According to RPBE on rescaled rev-vdW-DF2 geometries, migration of the S atom deeper into tetragonal MoSi2 at its Si-terminated (112) surface (S areal density 1.2 nm⁻², from the energetically preferred site in the top 2.15 Å to that 2.15–4.3 Å below the surface) (remark: not checked against measurements; metastable, as a structure with a displaced host atom lies over 1 eV lower; the saddle leads to a state with a displaced host atom; not the effective barrier, as the route passes a lower minimum that would trap the atom) has an energy of the saddle point relative to the starting site, without zero-point energy of 2.31 eV. According to rev-vdW-DF2, outward hopping of N atoms at the CoSi(100) surface with Co/Si termination (N adlayer at 10.3 at./nm² (8 at./cell), only the most weakly held atom starting below the surface, from its energetically preferred site within a depth of 2.15 Å to its preferred surface site) (remark: not checked against measurements; metastable, as a structure with a displaced host atom lies lower; a whole plane shifted sideways, so it may depend on the slab's size; the saddle leads to a state with a displaced host atom; not the effective barrier, as the route passes a lower minimum that would trap the atom) has an energy of the saddle point relative to the starting site, without zero-point energy of 0.53 eV. According to RPBE on rescaled rev-vdW-DF2 geometries, outward hopping of H atoms at the CoSi2(110) surface with Co/Si termination (1.2 H/nm², most stable site at 2.15–4.3 Å depth → most stable site at depth ≤ 2.15 Å) (remark: not checked against measurements; not the effective barrier, as the route passes a lower minimum that would trap the atom) has an energy of the saddle point relative to the starting site, without zero-point energy of 0.21 eV. According to rev-vdW-DF2, near-surface diffusion of atomic C into the Ru(10-11) slab (C areal density 1.5 nm⁻², from the energetically preferred site in the top 2.15 Å to that 2.15–4.3 Å below the surface) (remark: not checked against measurements; not the effective barrier, as the route passes a lower minimum that would trap the atom) has an energy of the saddle point relative to the starting site, without zero-point energy of 2.03 eV.